{"compound": "CaIrO4", "space_group": "No. 4", "method": "r2SCAN meta-GGA", "occupation n_5d per Ir atom": 6.1, "barycentre of the filled part of the Ir 5d band referenced to the Fermi energy [eV]": -5.00, "occupation n_2p per O atom": 4.9, "barycentre of the filled part of the O 2p band referenced to the Fermi energy [eV]": -3.39}
{"compound": "ZrRhGa", "space_group": "No. 194", "method": "r2SCAN meta-GGA", "occupation n_4d per Zr atom": 3.0, "barycentre of the filled part of the Zr 4d band referenced to the Fermi energy [eV]": -2.37, "occupation n_4d per Rh atom": 8.3, "barycentre of the filled part of the Rh 4d band referenced to the Fermi energy [eV]": -2.68, "occupation n_4s per Ga atom": 1.1, "barycentre of the filled part of the Ga 4s band referenced to the Fermi energy [eV]": -7.17}